According to HSE06 ΔSCF on r²SCAN+rVV10 geometries, a Cl atom (in Cl3Mo; bonded to Mo, and to Si of the surface; one of 2 alike) of reacted MoCl5 (split into Cl3Mo (on Si) and 2 × Cl (on Si)) on bare Si(100), with buckled dimers (p(2×2)) (coverage 0.85 per nm²) (remark: its lab check passed, but had no case like this; other products may be lower) has a core-level Cl 2p3/2 binding energy (from the vacuum level of the adsorbate-free surface, calibrated to one measured line) of 203.98 eV.

At the HSE06 hybrid DFT level, the carbon–carbon complex (C_Si–C_Si) in 4H-SiC (#186) (4H polytype, charge +1, spin 1/2, on the quasi-cubic site of Si and the quasi-cubic site of Si, about C1 symmetry, nucleus: C with 4 Si at 1.87 to 1.90 Å, 2.92 Å from the atom with the most spin) shows a principal ¹³C hyperfine value (smallest in size) of 10.6 MHz, a principal ¹³C hyperfine value (middle in size) of 10.8 MHz, a principal ¹³C hyperfine value (largest in size) of 24.5 MHz and a core-polarization part of the isotropic ¹³C hyperfine coupling of -4.64 MHz.

At the r²SCAN with a full core hole level, an O atom (neighbours Ga at 1.83 Å (which has 4 O), Ga at 1.93 Å (5 O), Ga at 2.08 Å (5 O)) in non-crystalline InGaZnO4 formed by cooling at 270 kelvin per picosecond (defect-free, melt-quenched sample 5, broadened by 1 eV, energy scale aligned to the experimental peak of ZnO) (remark: such values missed their lab check; a learned potential made the glass) shows an onset of the O K-edge absorption (where the cross-section reaches 0.25 Mb) of 532.25 eV, a centroid of the O K-edge absorption (over 528 to 548 eV) of 538.78 eV, a peak energy of the O K-edge absorption (1st of 3 peaks) of 534.1 eV, a peak energy of the O K-edge absorption (2nd of 3 peaks) of 536.1 eV and a peak energy of the O K-edge absorption (3rd of 3 peaks) of 539.7 eV.

According to ωB97M-V/SMD//B3LYP-D4 with 12 explicit outer waters, [Mn(C3H2O4)(OH)(H2O)4]⁻ in aqueous solution (octahedral, sextet, ligand bound by 1 carboxyl O; ligand, in any protonation state: malonate) has a total intrinsic atomic orbital charge on the outer waters of -0.33 e.

At the BEEF-vdW on rev-vdW-DF2 geometries level, an ordered monolayer of the phosphonic acid C7H9O3P (R-PO(OH)2 → RPO3H* + ½ H2, R = benzyl) on uncoated NiAl(110) substrate (remark: not checked against measurements; a small difference, which magnifies errors) shows a reaction energy per added molecule (on going from 3.46 to 4.33 per nm², negative if favourable) of -1.5 eV.

According to ωB97M-V/SMD//B3LYP-D4, the Si–Br bond-breaking reaction of Si(SiH3)3–Br, a cluster model for Si following halogen-based etching, with HF2⁻(aq) (associative attack at 1 molar etchant, with 4 more water molecules included explicitly) (remark: this method missed its lab check) has a Gibbs energy of the reactant complex relative to the separated reactants (25 °C) of 16.3 kJ/mol, a Gibbs energy of the intermediate relative to the separated reactants (adduct, 25 °C) of -19.3 kJ/mol and a Gibbs energy of the product complex relative to the separated reactants (25 °C) of -36.9 kJ/mol.

According to binary-encounter-Bethe (BEB) theory on G0W0 levels//ωB97X-D3(BJ), gaseous MgCp(NCO) (name: (cyclopentadienyl)(isocyanato)magnesium) (remark: not checked against measurements) has a total electron-impact ionization cross section at 10 eV of 0.165 Å², a total electron-impact ionization cross section at 12 eV of 1.11 Å², a total electron-impact ionization cross section at 15 eV of 2.80 Å², a total electron-impact ionization cross section at 20 eV of 6.70 Å², a total electron-impact ionization cross section at 30 eV of 12.5 Å² and a total electron-impact ionization cross section at 50 eV of 17.4 Å².

At the PBE0-D3(BJ)//ωB97X-D3(BJ) level, the oxo-transfer reaction RuCl2(CO)2 + N2O → RuOCl2(CO)2 + N2 in the gas phase (remark: the same calculation in ωB97M-V missed its lab check on transition metals' reaction enthalpies; spin-contaminated; a ground state's spin is unsure) shows a reaction enthalpy at 298 K of -26.4 kJ/mol.

According to r2SCAN meta-GGA, an O atom (bonded to 3 Ga; 3.52 Å from the defect) at an O vacancy (charge +2; the missing O was bonded to 2 In and 2 Ga; nearest metals Ga at 2.2 Å, In at 2.4 Å, In at 2.5 Å, Ga at 3.0 Å and Ga at 3.3 Å) in amorphous phase of In-Ga-Zn-O with 2:3:1 cation stoichiometry (remark: not checked against measurements; a learned potential made the glass; without the cell's charged background, about 0.2 eV higher per unit of positive charge; with the core hole its sign may differ) has an initial-state O 1s binding-energy shift (relative to its element's mean in the defect-free film) of 0.00 eV and an initial-state O 1s binding-energy shift (relative to the same atom without the defect) of -0.12 eV.

According to DFT (PBEsol), the band of the bend of OH bonded to Si (mixed with the motion of the slab's own bonds; the 3rd highest in wavenumber of 3 such; one mode per cell) at the reacting site before the step O-H* + Si(nPr)(OMe)3 → O-Si(nPr)(OMe)2* + MeOH on a-SiO2 (4.1 OH/nm²) (1.5 nm² supercell) (remark: not checked against measurements; one small patch, and a learned potential made the glass; less sure, as it couples to atoms that were held) has an infrared intensity (per cell, field normal to the surface) of 23 km/mol.

According to r²SCAN+rVV10, the ligand transfer F* + TiCl4 → Cl* + TiFCl3, which hands Cl to a top La atom (originally bonded to 9 F; already with 1 Cl in place of as many F) on LaF3(0001) (surface unit cell of 1.33 nm²) (remark: not checked against measurements; other bonds change too) has an adsorption energy before reaction (negative if bound) of -1.28 eV, a reaction energy (from the separated reactants to the separated products) of -0.35 eV, a reaction energy (from the separated reactants to the adsorbed products, before desorption) of -1.61 eV and a desorption energy of the gaseous product of 1.26 eV.

At the LAK ΔSCF on r²SCAN geometries level, an O atom (neighbours Ga at 1.85 Å (which has 4 O), Zn at 2.09 Å (5 O), In at 2.10 Å (4 O); 3.0 Å from the defect) at an O vacancy holding one H (charge +1; as H on metal; the missing O was bonded to 3 In and 1 Ga; nearest metals Ga at 1.9 Å, In at 2.3 Å, In at 2.5 Å, In at 2.8 Å and In at 3.5 Å) in amorphous phase of In-Ga-Zn-O with 10:1:1 cation stoichiometry (remark: not checked against measurements; a learned potential made the glass; without the cell's charged background, about 0.2 eV higher per unit of positive charge) shows a core-level O 1s binding-energy shift (relative to its element's mean in the defect-free film) of 0.65 eV.

At the r²SCAN+rVV10 level, one CO2 molecule in amorphous-phase As2Se3 (static, min.-energy site, 1 cell, d(center–nearest atom) = 2.37 Å in pristine glass, min. contact d(O···As) = 2.97 Å) (remark: a learned potential made the glass) shows a harmonic wavenumber of the guest with the glass held still (highest mode) of 2380 cm-1, a harmonic wavenumber of the guest with the glass held still (2nd highest mode) of 1340 cm-1, a harmonic wavenumber of the guest with the glass held still (3rd highest mode) of 580 cm-1, a harmonic wavenumber of the guest with the glass held still (4th highest mode) of 570 cm-1, a harmonic wavenumber of the guest with the glass held still (5th highest mode) of 170 cm-1 and a harmonic wavenumber of the guest with the glass held still (6th highest mode) of 130 cm-1.

At the r2SCAN meta-GGA level, the Pt-C complex (substitutional Pt and off-center substitutional C on two Ni sites) in NiSi (#62) (MnP-type lattice, 96-site supercell, 3.37 Å apart on sites 2.69 Å apart, with 1 host neighbour(s) in common, C next to 4 Si and 1 Ni) (remark: not checked against measurements; may include binding to the vacancy beside C; the interaction reaches far, so further shells and periodic images may matter) shows a binding energy (positive if they attract) of -0.092 eV.

According to CCSD(T)//ωB97X-D3(BJ), the gas-phase ion-pair formation e⁻ + P(NMe2)3 → P(NMe2)2⁺ + NMe2⁻ + e⁻ (remark: not checked against measurements) has a thermochemical threshold energy at 0 K of 7.93 eV.

According to DLPNO-CCSD(T)/CBS//B3LYP-D4 plus ωB97M-V/SMD solvation, the aqueous cleavage of the Si-H bond of SiH(CH3)2-H (a cluster model of hydrogen-rich SiC or SiCO) by F⁻ (associative attack at 1 molar etchant, with 3 more water molecules included explicitly) (remark: this method missed its lab check; a structure keeps a stray imaginary mode) has a Gibbs energy of the first intermediate relative to the separated reactants (adduct, 25 °C) of 89.7 kJ/mol.

According to LC-ωPBE-D3(BJ)/SMD//B3LYP-D4, the aqueous cleavage of the Si-Si bond of SiF3-SiH2CH3 (a cluster model of carbon-doped silicon) by water (3 further explicit waters, in pure water, a second alternative to the lowest path found, associative path) (remark: this method missed its lab check; a structure keeps a stray imaginary mode) has a Gibbs energy barrier at 25 °C (largest rise from the reactants or any minimum reached first) of 137.7 kJ/mol.

At the optB88-vdW//rev-vdW-DF2 level, the reaction ScCp3* → Sc(cyclo[CCHCHCHCH])Cp2* + H* on Al/Sc-terminated Al3Sc(111) precovered with 15.3 Al per nm² (2.03 nm² surface supercell) (remark: the same calculation in rev-vdW-DF2 missed its lab check on clean surfaces' barriers; the surface itself rearranges; the barrier may be too high, as the path starts above the reactants' lowest state; a lower path, on which other bonds change too, may exist; the barrier may be too low, as DFT didn't follow the whole path) shows an activation barrier from the adsorbed reactant of 1.03 eV.

According to r²SCAN ΔSCF, the fluorine–silicon complex (F_O–Si_Hf) in hafnon (HfSiO4) (charge +1, atom: F with 1 Si at 1.65 Å and 1 Hf at 2.44 Å, part of the defect) (remark: such values missed their lab check, which had only other elements) has a core-level F 1s binding-energy shift (relative to F on O's site at charge +1) of -0.90 eV, an initial-state part of the F 1s shift (relative to F on O's site at charge +1) of -0.92 eV and a final-state (screening) part of the F 1s shift (relative to F on O's site at charge +1) of 0.02 eV.

At the HSE06 ΔSCF on r²SCAN geometries level, an O atom (neighbours In at 2.13 Å (which has 5 O), In at 2.16 Å (5 O), In at 2.29 Å (6 O), In at 2.49 Å (6 O); 3.67 Å from the defect) at an O vacancy holding one H (charge +1; as H on metal; the missing O was bonded to 3 In; nearest metals In at 2.1 Å, In at 2.2 Å, In at 2.9 Å, In at 3.7 Å and In at 3.7 Å) in amorphous In-Ga-Zn oxide (In:Ga:Zn = 4:1:1) (remark: not checked against measurements; a learned potential made the glass; without the cell's charged background, about 0.2 eV higher per unit of positive charge) shows a core-level O 1s binding-energy shift (relative to its element's mean in the defect-free film) of 0.08 eV.

At the optB88-vdW//rev-vdW-DF2 level, the reaction HCOOH* → CHOH* + O* on Rh(111) precovered with 3.0 CH2CHCH2 per nm² (1.01 nm² cell) (remark: not checked against measurements) shows a reaction energy (each species adsorbed separately) of 0.24 eV.

According to r²SCAN+rVV10, one Sr atom on suspended single-layer 1H-MoTe2 with one O substituting for Te on the upper side (adsorption geometry, approach from the underside) (remark: this method missed its lab check) has a height above the sheet's mid-plane of -4.23 Å.

At the PBEsol ΔSCF on r²SCAN+rVV10 geometries level, a surface In atom (bonded to 3 P, and to O of the adsorbate; 0.5 Å below the adsorbate-free surface's top heavy atom) beside intact adsorbed H2O on bare InP (110) substrate (surface coverage 0.68 nm⁻²) (remark: its lab check passed, but had no case like this) shows a core-level In 3d5/2 binding-energy shift (relative to the substrate's own line) of 0.13 eV.

According to DFT (PBEsol), a random distribution of Br on the Mo sublattice of Mo (#229) (6.0 defects per 100 lattice sites) has a shortest distance from Br to the nearest Br of 2.96 Å, a shortest distance from Br to the nearest Mo of 2.47 Å and a shortest distance from Mo to the nearest Mo of 2.59 Å.

At the DD-r²SCAN level, the sulfur–tin complex (S_Ge–Sn_Ge) in diamond-cubic Ge (net magnetization 1 μB (q = +1), 0 μB (q = 0)) (remark: it has rearranged away from the named sites; such values missed their lab check) shows a relaxation energy (charge 0, from the geometry of charge +1) of 0.06 eV.

At the HSE06-D3(BJ)//r²SCAN+rVV10 level, the reaction O-H* + Zr(MeCp)2Me(OMe) → O-Zr(MeCp)2(OMe)* + CH4 (first ligand exchange) on hydroxylated ZrO2(-111) of the monoclinic phase, with 4.5 bridging OH groups per nm² (1.33 nm² surface cell) shows a lowest unoccupied level of the slab (after the step, with any gaseous product gone, relative to vacuum) of -1.28 eV.

At the DFT (PBEsol) level, GaP (#216) (fully relaxed (111)[-1-12] shear deformation) shows a true shear stress (at 1.4% shear strain) of 0.63 GPa, a true shear stress (at 3.5% shear strain) of 1.61 GPa, a true shear stress (at 7% shear strain) of 3.33 GPa, a true shear stress (at 10.5% shear strain) of 5.16 GPa, a true shear stress (at 14% shear strain) of 7.04 GPa and a true shear stress (at 17.5% shear strain) of 8.86 GPa.

At the G0W0@ωB97X-D3(BJ)//ωB97X-D3(BJ) level, gaseous RhF4 (name: rhodium tetrafluoride) (remark: not checked against measurements) shows a binding energy of occupied level 13 (counted from the highest, with levels of like energy grouped) of 18.3 eV, a binding energy of occupied level 14 (counted from the highest, with levels of like energy grouped) of 18.8 eV, a binding energy of occupied level 15 (counted from the highest, with levels of like energy grouped) of 19.5 eV, a binding energy of occupied level 16 (counted from the highest, with levels of like energy grouped) of 19.6 eV, a binding energy of occupied level 17 (counted from the highest, with levels of like energy grouped) of 36.5 eV and a binding energy of occupied level 18 (counted from the highest, with levels of like energy grouped) of 37.2 eV.

At the HSE06 ΔSCF on r²SCAN geometries level, the lanthanum–hydrogen complex (La_Hf–H_i) in baddeleyite-type HfO2 (charge -2, atom: O with 2 Hf at 1.98 to 2.08 Å, 1 La at 2.28 Å and 1 O at 2.42 Å, 2.3 Å from the defect) (remark: such values missed their lab check) shows a core-level O 1s binding-energy shift (relative to the same site in the perfect crystal) of -1.03 eV and a core-level O 1s binding-energy shift (relative to the mean over O's sites in the perfect crystal) of -1.29 eV.

According to r²SCAN ΔSCF on HSE06 geometries, a Ga atom (bonded to 3 N at 1.98 to 2.00 Å; 0.0 Å from the defect's centre; 0.8 Å into the GaN from the interface at the Ga face (0001) of GaN) at a Ga dangling bond (backed by three N) (charge 0; spin moment 1 μB; 0.8 Å into the GaN from the interface at the Ga face (0001) of GaN) in a stack of Al2SiO5 on GaN(0001) (remark: atoms' shifts narrowly missed their lab check; one small model of the interface; the mean of any spin-split line) has a core-level Ga 2p binding-energy shift (relative to the mean line inside the GaN without the defect) of -0.21 eV.

At the r²SCAN+rVV10 level, a neutral Se atom on Ge's site in clean Ge(001)-2x1 (surface cell area 1.28 nm²) (remark: includes a rearrangement of the surface; the dopant has lost some of that site's bonds) shows a mean length of the Se atom's bonds to the host (in the fourth atomic layer (under a dimer row)) of 2.43 Å.

According to rev-vdW-DF2, CoCl2 on Si-terminated CoSi2(111) with 6.3 I atoms per nm² preadsorbed (1.12 nm² surface supercell) (remark: the layer rearranges into a lower form than its reference) has a net Bader charge on the adsorbate of -1.14 e, a work function change on adsorption of -0.03 eV and a highest harmonic wavenumber of the adsorbate of 281 cm-1.